Q: What does r2SCAN+rVV10 give for ScSr3As3 (space group Pnma, #62)?
A: The nearest neighbours (Sc–As) is 2.65 Å and the nearest neighbours (Sr–As) is 3.08 Å.

Task: estimate the DFT (r2SCAN) result for Sr2CaAlGe2 (space group Ibam).
Answer: formation energy -0.54 eV per atom

Q: What does r2SCAN+rVV10 give for ThCu2RbCl8 (space group P-1, #2)?
A: The distance to the next valence band of its spin is 0.51 eV.

Task: estimate the DFT (r2SCAN) result for Al4Ga2La (space group Cmmm, #65).
Answer: states at the Fermi level per eV per atom of its element (La 5d) 0.70, states at the Fermi level per eV per atom of its element (La 4f) 0.14, states at the Fermi level per eV per atom of its element (Ga 4s) 0.042, states at the Fermi level per eV per atom of its element (Ga 4p) 0.39 and states at the Fermi level per eV per atom of its element (Al 3p) 0.25

Q: What does r2SCAN+rVV10 give for BiGaBa2O (space group P21/m, #11)?
A: The mean Bader basin volume (Ba) is 29.8 Å³, the mean Bader basin volume (Ga) is 27.3 Å³, the mean Bader basin volume (Bi) is 49.4 Å³ and the mean Bader basin volume (O) is 17.7 Å³.

Task: estimate the DFT (r2SCAN) result for BiZnMg3 (space group P21/m, #11) (remark: metallic, and in good metals electrons carry most of the heat).
Answer: bulk over shear modulus 2.53, longitudinal sound speed 3.58 km/s, transverse sound speed 1.82 km/s, mean sound speed 2.04 km/s, Debye temperature 214 K and minimum lattice thermal conductivity 0.50 W/(m K)

Task: estimate the DFT (r2SCAN) result for SrAgSe2O6 (space group C2/c, #15).
Answer: bulk over shear modulus 2.59, longitudinal sound speed 3.94 km/s, transverse sound speed 1.99 km/s, mean sound speed 2.23 km/s, Debye temperature 261 K and minimum lattice thermal conductivity 0.68 W/(m K)

Q: What does DFT (r2SCAN) give for ZnPtBaGe2 (space group I-4m2, #119)?
A: The density is 8.38 g/cm³.

Q: What does DFT (r2SCAN) give for Ga3Ni2Y (space group P6/mmm, #191)?
A: The reflectance (450 nm) is 43 %, the reflectance (550 nm) is 45 %, the reflectance (633 nm) is 52 % and the reflectance (650 nm) is 51 %.

Task: estimate the DFT (r2SCAN) result for Ba2Co4Si5 (space group Cmcm).
Answer: magnetic moment 0.00 μB per atom

Task: estimate the r2SCAN+U+rVV10 result for potassium oxopentachloromolybdate(V) (space group Pnma, #62).
Answer: magnetic moment 0.00 μB per atom

Task: estimate the DFT (r2SCAN) result for GaCs2H3P4O14 (space group P21/c, #14).
Answer: gap slope with pressure 155 meV/GPa, calculated gap slope with log volume -4.48 eV, calculated least direct gap slope with log volume -4.48 eV and hydrostatic bulk modulus 28.9 GPa

Q: What does DFT (r2SCAN) give for Ta4SnGeC2 (space group P-6m2) (remark: metallic, and in good metals electrons carry most of the heat)?
A: The bulk over shear modulus is 2.10, the longitudinal sound speed is 5.00 km/s, the transverse sound speed is 2.70 km/s, the mean sound speed is 3.01 km/s, the Debye temperature is 364 K and the minimum lattice thermal conductivity is 0.95 W/(m K).

Q: What does DFT (r2SCAN) give for Ga3InCa3 (space group C2/m, #12)?
A: The states at the Fermi level per eV per atom of its element (Ca 3d) is 0.39, the states at the Fermi level per eV per atom of its element (In 5s) is 0.021, the states at the Fermi level per eV per atom of its element (In 5p) is 0.21, the states at the Fermi level per eV per atom of its element (Ga 4s) is 0.027 and the states at the Fermi level per eV per atom of its element (Ga 4p) is 0.55.

Task: estimate the DFT (r2SCAN) result for Al6Au2Pd (space group Immm, #71).
Answer: interband ε2 (0.5 eV) 50, interband ε2 (0.75 eV) 18, interband ε2 (1 eV) 7.7, interband ε2 (1.25 eV) 4.1, interband ε2 (1.5 eV) 2.6 and interband ε2 (2 eV) 1.4

Task: estimate the DFT (r2SCAN) result for Ir3ScB4 (space group P63/m, #176).
Answer: absorption of a small sphere in water (400 to 700 nm) 8.0 μm²/μm³ and absorption of a small sphere in water (700 to 1350 nm) 3.0 μm²/μm³

Task: estimate the r2SCAN+rVV10 result for HgGdRbSe3 (space group Cmcm, #63).
Answer: electron mass (along a) 0.23 m_e, electron mass (along c) 0.25 m_e and electron mass (along b) 0.41 m_e

Q: What does DFT (r2SCAN) give for Ca3B2N4 (space group Immm, #71)?
A: The quadrupole coupling size (N) is 0.854 MHz and the highest NQR line (N) is 0.729 MHz.

Q: What does DFT (r2SCAN) give for NiV3Nb2 (space group R-3m, #166) (remark: metallic, and in good metals electrons carry most of the heat)?
A: The bulk over shear modulus is 2.70, the longitudinal sound speed is 6.30 km/s, the transverse sound speed is 3.14 km/s, the mean sound speed is 3.52 km/s, the Debye temperature is 430 K and the minimum lattice thermal conductivity is 1.2 W/(m K).

Task: estimate the r2SCAN+rVV10 result for Cs3OBr (space group P63/mmc, #194).
Answer: electron density of states mass 0.37 m_e, effective density of conduction states at 300 K 5.7e+18 per cm³, distance to the next conduction band 1.00 eV, hole mass 11 m_e, hole density of states mass 25 m_e and effective density of valence states at 300 K 3.1e+21 per cm³

Task: estimate the DFT (r2SCAN) result for Zn4RuMg (space group Immm, #71).
Answer: wavelength (dip in reflectance) 670 nm and reflectance (dip in reflectance) 46 %

Task: estimate the DFT (r2SCAN) result for Sr3Au5 (space group Cmcm).
Answer: electrons per atom (filled shells, Au 5d) 9.8 and band centre from the Fermi level (filled shells, Au 5d) -4.51 eV

Q: What does r2SCAN+rVV10 give for MgCuRbSe2 (space group Cmme, #67)?
A: The elastic constant (C11) is 41.2 GPa, the elastic constant (C12) is 9.3 GPa, the elastic constant (C13) is 16.6 GPa, the elastic constant (C22) is 47.1 GPa, the elastic constant (C23) is 23.4 GPa and the elastic constant (C33) is 43.9 GPa.

Q: What does r2SCAN+rVV10 give for zinc-blende HgSe (space group F-43m)?
A: The mean Bader basin volume (Hg) is 27.3 Å³ and the mean Bader basin volume (Se) is 30.7 Å³.

Task: estimate the DFT (r2SCAN) result for ordered Hf0.5Ti0.5Al (space group P4/mmm, #123).
Answer: electrons per atom (filled shells, Hf 5d) 3.2, band centre from the Fermi level (filled shells, Hf 5d) -2.02 eV, electrons per atom (filled shells, Ti 3d) 3.0, band centre from the Fermi level (filled shells, Ti 3d) -1.32 eV, electrons per atom (filled shells, Al 3p) 2.3 and band centre from the Fermi level (filled shells, Al 3p) -2.95 eV

Task: estimate the DFT (r2SCAN) result for Cu2CaSb2 (space group I4/mmm, #139).
Answer: formation energy -0.37 eV per atom

Q: What does DFT (r2SCAN) give for In6Ca2BaO12 (space group P-6, #174)?
A: The bulk over shear modulus is 2.24, the longitudinal sound speed is 6.01 km/s, the transverse sound speed is 3.18 km/s, the mean sound speed is 3.56 km/s, the Debye temperature is 448 K and the minimum lattice thermal conductivity is 1.2 W/(m K).

Task: estimate the DFT (r2SCAN) result for Ru4Ti3Si (space group R-3m, #166).
Answer: mean Bader charge (Ti) 1.48 e, mean Bader charge (Ru) -1.15 e and mean Bader charge (Si) 0.17 e

Task: estimate the DFT (r2SCAN) result for RhHf3Ge3 (space group C2/m, #12).
Answer: states at Fermi level with spin-orbit coupling 0.39 per eV per atom

Q: What does DFT (r2SCAN) give for Pt4Ca3Si2 (space group C2/m, #12)?
A: The absorption of a small sphere in water (400 to 700 nm) is 22 μm²/μm³ and the absorption of a small sphere in water (700 to 1350 nm) is 5.1 μm²/μm³.

Q: What does r2SCAN+rVV10 give for LiCl5 (space group Cm, #8)?
A: The hole density of states mass is 5.2 m_e, the effective density of valence states at 300 K is 3e+20 per cm³ and the distance to the next valence band is 0.35 eV.

Task: estimate the r2SCAN shifted to the HSE06 gap result for potassium ozonide (space group I4/mcm, #140).
Answer: refractive index at long wavelengths 1.56, electronic permittivity 2.44, refractive index at 589 nm 1.60, birefringence at long wavelengths 0.254, birefringence at 589 nm 0.286 and Abbe number 16